reaction Ti(Cp)* → Ti* + (Cp)* on Al-terminated γ-TiAl(110)
functional: harmonic transition-state theory on rev-vdW-DF2
remark: this method missed its lab check on barriers
log10(k_f/s⁻¹) at 200 °C: -12.8
log10(k_f/s⁻¹) at 300 °C: -8.3
log10(k_f/s⁻¹) at 400 °C: -5.2
base-10 logarithm of the per-site reverse rate constant in s⁻¹ at 300 °C and unit coverages: 9.6

Ge-doped CaTiO₃ perovskite (1 Ge replacing Ti per 8 f.u.), fully relaxed, P1̄, pseudocubic setting, a ≤ b ≤ c
functional: PBEsol on r2SCAN+rVV10 geometries
remark: not checked against measurements
mean Born effective charge Z*_aa of Ca: 2.43 e
average Born effective charge of Ca along the b axis: 2.46 e
mean Z*_cc(Ca): 2.46 e
mean Born effective charge Z*_aa of Ti: 6.85 e
average Born effective charge of Ti along the b axis: 6.83 e
mean Z*_cc(Ti): 6.81 e

gas-phase dissociation BMe(NMe3) → B(NMe3) + CH3
functional: r2SCAN-D4//ωB97X-D3(BJ)
remark: not checked against measurements
bond dissociation energy at 0 K: 3.28 eV

neutral Cl atom interacting with a neutral Ti atom in vacuum, lowest-energy electronic solution found, vs. two non-interacting atoms
functional: scalar-relativistic PBE0
remark: not checked against measurements
potential energy of interaction with the atoms 1.1 Å apart: 48.74 eV
potential energy of interaction with the atoms 1.2 Å apart: 31.60 eV
potential energy of interaction with the atoms 1.3 Å apart: 19.58 eV
potential energy of interaction with the atoms 1.4 Å apart: 11.41 eV
potential energy of interaction with the atoms 1.5 Å apart: 5.778 eV
potential energy of interaction with the atoms 1.6 Å apart: 1.942 eV

the gas-phase protolysis HfCl4 + CH3OH → Hf(CH3O)Cl3 + HCl
functional: PW6B95-D3(BJ)//ωB97X-D3(BJ)
remark: the same calculation in ωB97M-V missed its lab check on activation energies
singlet TS enthalpy relative to isolated reactants (T = 298 K): 0.8 kJ mol⁻¹

ZrCp(NMe2)3 adsorbed on bare MgO(100), molecular adsorption, coverage 0.71 nm⁻²
functional: HSE06-D3//r2SCAN+rVV10
remark: not checked against measurements; a bond of the surface opens
energy of adsorption, negative when adsorption is favorable: -1.70 eV

transition state of the gas-phase abstraction CuI + CH3 → Cu + CH3I, reaction path with 2S+1 = 2
functional: ωB97X-D3(BJ)
absolute frequency of the imaginary mode: 291 cm⁻¹
Cu···C separation in the additional bonding contact between the reactants: 4.94 angstrom
Mayer bond order of the additional Cu–C bond between the two reactants: 0.13
Hirshfeld charge of the first reactant fragment: -0.01 e
net spin population on the first reactant fragment: 0.45

gas-phase reaction AlF₃ + H₂O₂ → Al(OOH)F₂ + HF
functional: transition-state theory with Eckart tunneling on ωB97M-V//ωB97X-D3(BJ)
remark: this method missed its lab check on rates; overstated, as the saddle lies below the reactants; the pair may be trapped as a complex
base-10 logarithm of the limiting high-pressure rate constant k_∞ in cm³ molecule⁻¹ s⁻¹ at 100 °C: -13.6
base-10 logarithm of the limiting high-pressure rate constant k_∞ in cm³ molecule⁻¹ s⁻¹ at 200 °C: -13.3
base-10 logarithm of the limiting high-pressure rate constant k_∞ in cm³ molecule⁻¹ s⁻¹ at 300 °C: -13.2
base-10 logarithm of the limiting high-pressure rate constant k_∞ in cm³ molecule⁻¹ s⁻¹ at 400 °C: -13.1

clean ruthenium (0001) surface, reaction CoCp(CO)2 → Co(C5H5)(CO)* + CO* (CoCp(CO)2 = dicarbonyl(cyclopentadienyl)cobalt) at a full inhibitor layer of acetylacetone (enol) (bound by Hacac → C5H7O2* + ½ H2; 2.5 per nm²), 1.57 nm² supercell, gas pressure 10 Pa
functional: transition-state theory on r2SCAN+rVV10
remark: not checked against measurements; from a constrained structure, not a true saddle; the inhibitors move aside, over an unknown barrier; the top may be a constrained point on the way into the layer; with estimated vibrations
log10 of the forward prefactor in s⁻¹ at 250 °C, with the adsorbed state as the initial state: 12.0
base-10 logarithm of the unimolecular rate constant from the adsorbed state in s⁻¹ at 250 °C: 3.4

CH₂OH/Cu(111)
functional: optB88-vdW//rev-vdW-DF2
remark: the same calculation in rev-vdW-DF2 missed its lab check
formation energy relative to CH₄(g), H₂O(g) and H₂(g): 1.84 eV

the gas-phase ligand exchange Ru(EtCp)2 + AlH3 → RuH(EtCp) + AlH2(EtCp)
functional: ωB97M-V//ωB97X-D3(BJ)
remark: not checked against measurements
TS enthalpy at 298 K relative to separated reactants (singlet pathway, step 1 of 2): 66.4 kJ mol⁻¹

the reaction SiFN(CH3)2* → N(CH3)2* + SiF* on Si-terminated Mo3Si(110)
functional: r2SCAN+rVV10//rev-vdW-DF2
remark: not checked against measurements
Δ_rE for separately adsorbed species: 0.40 eV

beta-silicon nitride (P6₃/m), point defect Tc_{Si}, defect charge of -1
functional: DFT-r2SCAN
Bader charge of one Si atom 3.1 Å from the defect center: 3.09 e
3-atom average of the N net atomic charge (Bader) at 3.3 Å from the defect center: -2.31 e
2-atom average of the Si net atomic charge (Bader) at 3.3 Å from the defect center: 3.08 e

quartz (silicon dioxide) (P3₂21), point defect Os_{Si}, minimum-energy configuration at every charge state
functional: DFT-r2SCAN
remark: the supercell may bias an open shell's anisotropy; not checked against measurements
P_min (q = +1, E_F at VBM), lowest principal value of the elastic dipole tensor P_ij (P > 0 for expansion): -1.5 eV
intermediate principal double-force moment of the defect (elastic dipole, positive = expansive), charge +1, Fermi level at the top of the valence band: 1.3 eV
largest principal value of the elastic dipole tensor in charge state +1 with the Fermi level at the VBM (positive for lattice expansion): 5.8 eV

β-Ga2O3 (C2/m), C on O's site next to interstitial H, in its lowest form at each charge
functional: DD-r2SCAN
remark: not checked against measurements
trace of the relaxation volume tensor for q = +3, E_F at the VBM: 7.9 Å3
relaxation volume in charge state +3 with the Fermi level at the conduction band minimum: 29.5 Å3
linear strain dependence of the formation energy under in-plane biaxial tension on (001), defect charge +3, Fermi level pinned at the valence band edge: 22 meV/%
rate of change of formation energy with axial tensile strain, stress applied along [100] only, charge +3, electron chemical potential at the valence band maximum: 112 meV/%

gas-phase dissociative electron attachment e⁻ + TiH(NHMe)3 → Ti(NHMe)3 + H⁻
functional: r2SCAN-D4//ωB97X-D3(BJ)
remark: not checked against measurements
0 K thermochemical threshold energy: 2.12 eV

formation of adsorbed EtCp and SiCl from adsorbed cyclo[C(CH₂CH₃)(SiCl)CHCHCHCH] on nickel-terminated delta-Ni₂Si(100) (axis convention b < a < c)
functional: r2SCAN+rVV10//rev-vdW-DF2
remark: not checked against measurements
Δ_rE for separately adsorbed species: -0.19 eV

bilayer of a-Al₂O₃ on top of a-InGa₃Zn₂O₈, In atom (bonded to 5 O at 2.04 to 2.30 Å; 2.8 Å from the defect's centre; 2.4 Å into the amorphous InGa3Zn2O8 from the interface) at an O vacancy with added 2 H (charge +2; 0.9 Å into the amorphous InGa3Zn2O8 from the interface) in a stack
functional: DFT-HSE06
remark: one small model of the interface; includes a wider rearrangement of the stack
IAO partial charge on In in the ground state: 1.25 e

elementary step CH₂CH(CH)O* + O* → CH₂CH(C)O* + OH* on Rh(211)
functional: optB88-vdW//rev-vdW-DF2
remark: not checked against measurements
Δ_rE for separately adsorbed species: -0.50 eV

gas-phase reaction AlH3(NEtMe2) + NH3 → AlH2(NH2)(NEtMe2) + H2
functional: transition-state theory on ωB97M(2)//PBE0-D3(BJ)
remark: not checked against measurements; the barrier from the reactants' complex may be much higher
log10(k′/s⁻¹), with k′ the pseudo-first-order rate constant at 100 Pa co-reactant and 200 °C: -6.7
log10(k′/s⁻¹), with k′ the pseudo-first-order rate constant at 100 Pa co-reactant and 300 °C: -5.1
log10(k′/s⁻¹), with k′ the pseudo-first-order rate constant at 100 Pa co-reactant and 400 °C: -4.0

HCl-adsorbed hydroxylated m-HfO₂ (001) surface, 7.6 bridging OH groups/nm², molecular adsorption, coverage 0.95 nm⁻²
functional: RPA+rSE@PBEsol//r2SCAN+rVV10
remark: not checked against measurements; at best metastable, as a reacted form is lower in r2SCAN+rVV10
energy of adsorption, negative when adsorption is favorable: -0.31 eV

dissociative attachment process e + AsFBr₂ → F + AsBr₂⁻ in the gas phase
functional: r2SCAN-D4//ωB97X-D3(BJ)
remark: not checked against measurements; a ground state's spin is unsure
0 K thermochemical threshold energy: 2.67 eV

[Co(C₃H₂O₄)(H₂O)₄] in water, octahedral, quartet, ligand bound by 2 carboxyl O; ligand, in any protonation state: malonate
functional: ωB97M-V/SMD//B3LYP-D4 with no outer waters
highest occupied MO energy: -9.515 eV
lowest virtual orbital energy ε_L (possibly a diffuse state): 0.528 eV
solvation energy ΔE_solv in implicit solvent: -331.6 kJ mol⁻¹
total dipole μ_tot: 25.00 D

silicon-I, point defect Rh_{Si}, N↑ − N↓ equivalent to 1 μB at q = 0 and 0 μB at q = -1
functional: DFT-HSE06
remark: from an extrapolated curve; such barriers missed their lab check, and real ones can be far lower
E_b,n (classical, CC diagram, q = 0 before capture): 0.01 eV

H-covered Ge(001)-2×1, with one P atom as the first atom's partner in its dimer, reaction H* + H* → H2(g) (recombinative desorption) at neighbouring atoms of two dimers in one row (Ge-H and Ge-H), no H on P, 2.56 nm² cell
functional: transition-state theory on HSE06-D3(BJ)//r2SCAN+rVV10
remark: r2SCAN+rVV10 missed its lab check on barriers
log10 of the rate constant in s⁻¹ at 300 °C: -1.4
log10 of the rate constant in s⁻¹ at 400 °C: 0.8
log10 of the rate constant in s⁻¹ at 500 °C: 2.4

Ir(111) + 5.9 Cl nm⁻² (terrace), etch step *IrCl2 + *Cl → IrCl3(g) (the Ir is an adatom, and takes Cl from the terrace), 1.02 nm² surface cell
functional: transition-state theory on rev-vdW-DF2//r2SCAN+rVV10
remark: not checked against measurements; the products lie above the transition state
log10 of the rate constant for crossing the barrier (in s⁻¹) at 25 °C: 8.4
log10 of the rate constant for crossing the barrier (in s⁻¹) at 250 °C: 10.2
log10 of the rate constant for crossing the barrier (in s⁻¹) at 600 °C: 11.1

gas-phase reaction TiHCl3 → TiCl2 + HCl
functional: CCSD(T)//PBE0-D3(BJ)
remark: not checked against measurements
enthalpy of reaction at 298 K: 231.4 kJ mol⁻¹

hydroxyl-covered (0001) face of alpha-Al₂O₃ with 15.3 bridged OH groups/nm², band of the bend of OH bonded to two Al (mixed with the bend of OH bonded to two Al and Hf; the higher in wavenumber of 2 such; 5 modes per cell) at the reacting site after the step O-H* + HfI4 → O-HfI3* + HI, cell area 1.4 nm²
functional: r2SCAN+rVV10
remark: the product may have lower forms
contribution of the assigned motion to the band: 71 %

interstitial F at the coincidence interface of Al₃Sc(111) with O-terminated α-quartz SiO₂(0001), A = 0.87 nm² per solute, coincidence lattice of 3:4 surface meshes, azimuthal rotation 30°, SiO₂ strained by 1.7% and 1.7%
functional: DFT-PBEsol
remark: the same calculation in r2SCAN missed its lab check; an idealized interface, with no sites tried inside the SiO2; the partner has distorted; a lower structure may exist; the conductor would break within itself first; the fracture surfaces are metastable; the bare oxygen-rich face may have a lower form
Rice-Wang change in cleavage work per impurity atom (negative when embrittling), impurity left on the Al₃Sc side of the cleaved interface: 0.13 eV

bare Ge(100), with buckled dimers (p(2×2)), Hf atom (bonded to 4 Cl, and to Ge of the surface) of intact adsorbed HfCl4, coverage 0.78 per nm²
functional: r2SCAN on r2SCAN+rVV10 geometries
remark: less sure, as electrons probably drifted into a level that the hole pulls down
Bader charge on Hf in the core-hole state, including the charge of the hole: 2.01 e
Bader electrons gained by the adsorbate upon core-hole creation (overestimates the charge transfer): 0.64

bare AlN(101̄0) surface, reaction Ge (adatom) + Al (top layer) → Ge (top layer) + Al (adatom) (an adatom's exchange into the top layer), 1.23 nm² surface cell
functional: HSE06-D3(BJ)//r2SCAN+rVV10
remark: not checked against measurements
E_a: 2.51 eV
ΔE‡_rev: 1.28 eV

Pca2_1 Hf₀.₅Zr₀.₅O₂(001) ferroelectric capacitor with Si-terminated CoSi₂(001) electrodes under short-circuit boundary conditions, 16 cation planes thick, ordered alloy, fluorite-type CoSi2 strained to fit the film, abrupt single-domain model, polarization counted from cubic fluorite, planes counted from the interface that the polarization points away from
functional: r2SCAN+rVV10
remark: not checked against measurements; the electrode is strained by up to 5.1%
DOS(E_F) of cation plane 7: 6.2e-09 per eV per cation
DOS(E_F) of cation plane 8: 1.1e-09 per eV per cation
DOS(E_F) of cation plane 9: 1.6e-09 per eV per cation
DOS(E_F) of cation plane 10: 1.3e-08 per eV per cation
DOS(E_F) of cation plane 11: 1.3e-07 per eV per cation
DOS(E_F) of cation plane 12: 1.7e-06 per eV per cation